First-principles data

## bixbyite Y₂O₃, Y-site Ca adjacent to Y-site Zr, charge +1, spin 1/2, on the Y site with 6 O at a mean 2.28 Å and the Y site with 6 O at a mean 2.28 Å, about C1 symmetry, nucleus: O with 4 Y at 2.26 to 2.35 Å, 2.83 Å from the atom with the most spin
HSE06 results
¹⁷O isotropic hyperfine coupling constant: -8.46 MHz
uniaxial hyperfine constant b of the oxygen-17 nucleus (A∥ = a + 2b): -11.7 MHz
¹⁷O quadrupolar coupling constant CQ: -1.66 MHz
η_EFG: 0.25
net unpaired spin inside the atomic Voronoi polyhedron: 0.068 electrons
s-orbital spin population in the atom's PAW sphere: 0.002 electrons

## α-Al₂O₃ (space group R3̄c), Al-site Zn adjacent to the H interstitial, charge -1, spin 1/2, about C3 symmetry, nucleus: O with 3 Al at 1.81 to 1.91 Å and 1 Zn at 1.99 Å, 2.11 Å from the atom with the most spin, mean of 3 alike
HSE06 results
remark: this charge is never the stable one
¹⁷O isotropic hyperfine coupling constant: -41.5 MHz
uniaxial hyperfine constant b of the oxygen-17 nucleus (A∥ = a + 2b): -10.4 MHz
¹⁷O quadrupolar coupling constant CQ: 2.04 MHz
η_EFG: 0.64
net unpaired spin inside the atomic Voronoi polyhedron: 0.056 electrons
s-orbital spin population in the atom's PAW sphere: 0.005 electrons

## m-ZrO₂, Zr-site Nb, charge -1, spin 1, about C1 symmetry, nucleus: O with 3 Zr at 2.14 to 2.23 Å and 1 Nb at 2.23 Å, 2.23 Å from the atom with the most spin
PBEsol on HSE06 geometries results
¹⁷O isotropic hyperfine coupling constant: 2.04 MHz
uniaxial hyperfine constant b of the oxygen-17 nucleus (A∥ = a + 2b): -1.74 MHz
¹⁷O quadrupolar coupling constant CQ: -0.87 MHz
net unpaired spin inside the atomic Voronoi polyhedron: 0.063 electrons

## m-HfO₂, Hf-site La adjacent to the Li interstitial, charge +1, spin 1/2, about C1 symmetry, nucleus: O with 1 Li at 2.02 Å, 2 Hf at 2.03 to 2.11 Å, 1 O at 2.13 Å and 1 La at 2.45 Å, 2.13 Å from the atom with the most spin
HSE06 results
¹⁷O isotropic hyperfine coupling constant: -57.1 MHz
uniaxial hyperfine constant b of the oxygen-17 nucleus (A∥ = a + 2b): -61.4 MHz
¹⁷O quadrupolar coupling constant CQ: -5.47 MHz
η_EFG: 0.33
net unpaired spin inside the atomic Voronoi polyhedron: 0.365 electrons
s-orbital spin population in the atom's PAW sphere: 0.009 electrons

## beta-Ga2O3 (space group C2/m), Al on Ga's site next to Fe on Ga's site, charge +1, spin 2, on the Ga site with 6 O at a mean 2.00 Å and the Ga site with 6 O at a mean 2.00 Å, about C1 symmetry, nucleus: O with 2 Ga at 1.87 to 1.99 Å, 1 Al at 1.97 Å and 1 Fe at 2.18 Å, 2.18 Å from the atom with the most spin
HSE06 results
remark: the ground state is unsure
¹⁷O isotropic hyperfine coupling constant: -12.1 MHz
uniaxial hyperfine constant b of the oxygen-17 nucleus (A∥ = a + 2b): -4.09 MHz
¹⁷O quadrupolar coupling constant CQ: -2.44 MHz
η_EFG: 0.35
net unpaired spin inside the atomic Voronoi polyhedron: 0.086 electrons
s-orbital spin population in the atom's PAW sphere: 0.006 electrons

## HfZrO4 (space group Pc), Si on Hf's site next to interstitial O, polar orthorhombic phase, Hf and Zr in alternate (001) planes, charge +1, spin 1/2, about C1 symmetry, nucleus: O with 1 Si at 1.80 Å, 2 Zr at 2.12 to 2.79 Å and 1 Hf at 2.31 Å, 2.49 Å from the atom with the most spin
PBEsol on HSE06 geometries results
remark: this charge is never the stable one
¹⁷O isotropic hyperfine coupling constant: -3.12 MHz
uniaxial hyperfine constant b of the oxygen-17 nucleus (A∥ = a + 2b): -3.77 MHz
¹⁷O quadrupolar coupling constant CQ: -2.87 MHz
net unpaired spin inside the atomic Voronoi polyhedron: 0.022 electrons

## rutile GeO₂, Ge-site As adjacent to an O monovacancy, charge 0, spin 1/2, about Cs symmetry, nucleus: O with 3 Ge at 1.86 to 1.96 Å, 1.96 Å from the atom with the most spin, mean of 2 alike
r2SCAN on HSE06 geometries results
remark: this charge is never the stable one; in a test radical the isotropic part was over 25% off the all-electron value
¹⁷O isotropic hyperfine coupling constant: -86.5 MHz
uniaxial hyperfine constant b of the oxygen-17 nucleus (A∥ = a + 2b): -8.45 MHz

## MgO, Mg-site B adjacent to O-site F, charge -1, spin 1/2, about Cs symmetry, nucleus: O with 6 Mg at 2.09 to 2.13 Å, 3.02 Å from the atom with the most spin, mean of 2 alike
DD-PBE0 on HSE06 geometries results
¹⁷O isotropic hyperfine coupling constant: -15.4 MHz
uniaxial hyperfine constant b of the oxygen-17 nucleus (A∥ = a + 2b): -1.66 MHz
¹⁷O quadrupolar coupling constant CQ: 0.36 MHz
net unpaired spin inside the atomic Voronoi polyhedron: 0.012 electrons

## hexagonal La2O3 (space group P-3m1), Si on La's site next to interstitial O, charge 0, spin 1/2, about C1 symmetry, nucleus: O with 1 Si at 1.66 Å and 3 La at 2.63 to 2.79 Å, 4.63 Å from the atom with the most spin
r2SCAN on HSE06 geometries results
remark: this charge is never the stable one; in a test radical the isotropic part was over 25% off the all-electron value
¹⁷O isotropic hyperfine coupling constant: -3.89 MHz
uniaxial hyperfine constant b of the oxygen-17 nucleus (A∥ = a + 2b): -3.93 MHz

## rutile (TiO₂), Ti-site Ru, charge +3, spin 1/2, about Cs symmetry, nucleus: O with 1 Ru at 1.84 Å and 2 Ti at 2.11 to 2.14 Å, 1.84 Å from the atom with the most spin, mean of 4 alike
DD-PBE0 on HSE06 geometries results
¹⁷O isotropic hyperfine coupling constant: -1.60 MHz
uniaxial hyperfine constant b of the oxygen-17 nucleus (A∥ = a + 2b): -15.8 MHz
¹⁷O quadrupolar coupling constant CQ: -3.64 MHz
net unpaired spin inside the atomic Voronoi polyhedron: 0.067 electrons

## c-In₂O₃, In-site Hg, charge 0, spin 1/2, on the In site with 6 O at a mean 2.19 Å, about C2 symmetry, nucleus: O with 1 Hg at 2.13 Å and 3 In at 2.19 to 2.23 Å, with the most spin, mean of 2 alike
DD-PBE0 on HSE06 geometries results
¹⁷O isotropic hyperfine coupling constant: -43.4 MHz
uniaxial hyperfine constant b of the oxygen-17 nucleus (A∥ = a + 2b): -35.3 MHz
¹⁷O quadrupolar coupling constant CQ: -5.46 MHz
net unpaired spin inside the atomic Voronoi polyhedron: 0.208 electrons

## hafnon (HfSiO₄), Hf-site Y adjacent to an O monovacancy, charge 0, spin 1/2, about Cs symmetry, nucleus: O with 1 Si at 1.63 Å and 2 Hf at 2.11 to 2.31 Å, 3.29 Å from the atom with the most spin, mean of 2 alike
DD-PBE0 on HSE06 geometries results
remark: this charge is never the stable one
¹⁷O isotropic hyperfine coupling constant: -3.96 MHz
uniaxial hyperfine constant b of the oxygen-17 nucleus (A∥ = a + 2b): -1.67 MHz
net unpaired spin inside the atomic Voronoi polyhedron: 0.019 electrons